First-principles data

Q: What does PBEsol, fully quasi-harmonic give for ZrSi (space group Fm-3m)?
A: The mean linear thermal expansion at 300 K in the full quasi-harmonic approximation by PBEsol is 7.0 10⁻⁶/K.
Experimentally, ZrSi (phase not stated) has a linear thermal expansion coefficient of 8.3 10⁻⁶/K.

Q: What does DFT-PBEsol give for NaCl-type praseodymium bismuthide?
A: The mean linear thermal expansion at 300 K in the full quasi-harmonic approximation by PBEsol is 11.6 10⁻⁶/K and the share of the other modes' expansion at 300 K that stiffening modes cancel, by PBEsol is 1 %.

Q: What does DFT-PBEsol give for ZrCuSiP (space group P4/nmm)?
A: The mean linear thermal expansion at 300 K in the full quasi-harmonic approximation by PBEsol is 10.0 10⁻⁶/K and the share of the other modes' expansion at 300 K that stiffening modes cancel, by PBEsol is 0.0 %.

Task: estimate the DFT-PBEsol result for YTcB$_{2}$ (space group Pnma).
Answer: mean linear thermal expansion at 300 K in the full quasi-harmonic approximation by PBEsol 6.5 10⁻⁶/K and share of the other modes' expansion at 300 K that stiffening modes cancel, by PBEsol 0.0 %

Q: What does DFT-PBEsol give for antiperovskite Nd$_{3}$InN (space group Pm$\bar{3}$m)?
A: The mean linear thermal expansion at 300 K in the full quasi-harmonic approximation by PBEsol is 8.3 10⁻⁶/K and the share of the positive part of the expansion at 300 K that modes with a negative Grüneisen parameter cancel, by PBEsol is 0.0 %.

Task: estimate the DFT-PBEsol result for CsAgTeBr (space group P4/nmm).
Answer: mean linear thermal expansion at 300 K in the full quasi-harmonic approximation by PBEsol 34.6 10⁻⁶/K, share of the other modes' expansion at 300 K that stiffening modes cancel, by PBEsol 1 % and adiabatic warming under pressure at 300 K by PBEsol 20.8 K/GPa

Task: estimate the DFT-PBEsol result for HfGeTe (space group P4/nmm).
Answer: mean linear thermal expansion at 300 K in the full quasi-harmonic approximation by PBEsol 10.8 10⁻⁶/K and share of the positive part of the expansion at 300 K that modes with a negative Grüneisen parameter cancel, by PBEsol 0.0 %

Task: estimate the DFT-PBEsol result for Cu$_{6}$P$_{2}$S (space group Immm).
Answer: mean linear thermal expansion at 300 K in the full quasi-harmonic approximation by PBEsol 22.8 10⁻⁶/K and share of the other modes' expansion at 300 K that stiffening modes cancel, by PBEsol 0.0 %

Task: estimate the PBEsol, fully quasi-harmonic result for Ca3Mg (space group Pm-3m).
Answer: mean linear thermal expansion at 300 K in the full quasi-harmonic approximation by PBEsol 25.6 10⁻⁶/K

Task: estimate the DFT-PBEsol result for Li$_{3}$TbBi$_{2}$ (space group P$\bar{3}$m1).
Answer: mean linear thermal expansion at 300 K in the full quasi-harmonic approximation by PBEsol 23.9 10⁻⁶/K and adiabatic warming under pressure at 300 K by PBEsol 11.1 K/GPa

Q: What does DFT-PBEsol give for SmPdP (space group P6$_{3}$/mmc)?
A: The mean linear thermal expansion at 300 K in the full quasi-harmonic approximation by PBEsol is 9.9 10⁻⁶/K.

Task: estimate the DFT-PBEsol result for anatase titanium dioxide (space group I4$_{1}$/amd).
Answer: mean linear thermal expansion at 300 K in the full quasi-harmonic approximation by PBEsol 6.1 10⁻⁶/K, share of the other modes' expansion at 300 K that stiffening modes cancel, by PBEsol 12 % and spread of the thermal expansion among the three axes at 300 K by PBEsol 3.0 10⁻⁶/K
Measurements on it find a linear thermal expansion coefficient of 10.2 10⁻⁶/K (anatase, polycrystal).

Q: What does DFT-PBEsol give for La$_{7}$Lu (space group P$\bar{6}$m2)?
A: The mean linear thermal expansion at 300 K in the full quasi-harmonic approximation by PBEsol is 7.5 10⁻⁶/K and the share of the other modes' expansion at 300 K that stiffening modes cancel, by PBEsol is 18 %.

Task: estimate the PBEsol, fully quasi-harmonic result for alpha-tantalum hemicarbide (space group P$\bar{3}$m1).
Answer: mean linear thermal expansion at 300 K in the full quasi-harmonic approximation by PBEsol 4.3 10⁻⁶/K
In experiments on Ta2C (P-3m1), the linear thermal expansion coefficient is 7.8 10⁻⁶/K.

Task: estimate the DFT-PBEsol result for LuCuSi (space group P6$_{3}$mc).
Answer: mean linear thermal expansion at 300 K in the full quasi-harmonic approximation by PBEsol 14.7 10⁻⁶/K and share of the other modes' expansion at 300 K that stiffening modes cancel, by PBEsol 0.0 %

Task: estimate the PBEsol, fully quasi-harmonic result for Cu$_{5}$ZnAl$_{3}$ (space group P$\bar{6}$2m).
Answer: mean linear thermal expansion at 300 K in the full quasi-harmonic approximation by PBEsol 18.3 10⁻⁶/K